Simulation summary

We ran r2SCAN+rVV10 on the MnSrF₆(11-20) surface in R-3m, rhombohedral (thickness t = 10.7 Å) and found that its surface energy is 0.4 J/m^2. We ran revTPSS on the CaB₂C₂(100) surface in I4/mcm, tetragonal (thickness t = 5.3 Å) (remark: doubtful: it includes the strain energy of another functional's geometry) and found that its surface energy is 2.3 J/m^2. When the CuYSi₃(100) surface in P2/m, monoclinic (thickness t = 7.9 Å) is calculated with DFT-PBEsol, the surface energy is 1.4 J/m^2. When the Al₃TiHf₂(10-10) surface in P6₃/mmc, hexagonal (thickness t = 4.6 Å) is calculated with MACE-MPA-0 (machine-learned potential), the surface energy is 1.6 J/m^2. When the (10-10) surface of MgRh2 in P63/mmc (8.8 Å film) is calculated with r2SCAN+rVV10, the surface energy is 1.9 J/m^2. When the BaTeSe₂(001) surface in C2/c, monoclinic (thickness t = 3.6 Å) is calculated with HSE12 (remark: doubtful: it includes the strain energy of another functional's geometry), the surface energy is 0.2 J/m^2. When the ZnMg₂Ba₃(110) surface in P4/mmm, tetragonal (thickness t = 11.6 Å) is calculated with vdW-DF2 (remark: doubtful: it includes the strain energy of another functional's geometry), the surface energy is 0.4 J/m^2. When the Al₂Rh(10-10) surface in P-62m, hexagonal (thickness t = 12.3 Å) is calculated with optB88-vdW (remark: doubtful: it includes the strain energy of another functional's geometry), the surface energy is 1.7 J/m^2. We ran r2SCAN+SOC on the (110) surface of SrMg2Au in Cmcm (16.4 Å film) and found that its surface energy is 0.8 J/m^2. We ran DFT-PBEsol on the PtSiS(100) surface in Pca2₁, orthorhombic (thickness t = 8.6 Å) and found that its surface energy is 1.4 J/m^2. When the (001) surface of MnAu2Sn6 in Immm (14.3 Å film) is calculated with DFT-HSE06 (remark: doubtful: it includes the strain energy of another functional's geometry), the surface energy is 0.5 J/m^2. When the FeVTa₂(110) surface in Fm-3m, cubic (thickness t = 6.5 Å) is calculated with DFT-HSE06 (remark: doubtful: it includes the strain energy of another functional's geometry), the surface energy is 2.9 J/m^2. We ran PET-OMat-S (machine-learned potential) on the Bi₂SnZn(110) surface in I-42d, tetragonal (thickness t = 6.9 Å) and found that its surface energy is 0.3 J/m^2. When a (110)-oriented surface of lutetium polonide (LuPo) in Fm-3m, cubic (thickness t = 8.7 Å) is calculated with r2SCAN+SOC (remark: doubtful: it includes the strain energy of another functional's geometry), the surface energy is 0.5 J/m^2. We ran DFT-PBEsol on a (010)-oriented surface of cobalt phosphosulphide (CoPS) in Pmn2₁, orthorhombic (thickness t = 8.7 Å) and found that its surface energy is 1.8 J/m^2. We ran DFT-HSE06 on the IrTi₂Si₂(010) surface in C2/m, monoclinic (thickness t = 5.8 Å) (remark: doubtful: it includes the strain energy of another functional's geometry) and found that its surface energy is 2.5 J/m^2.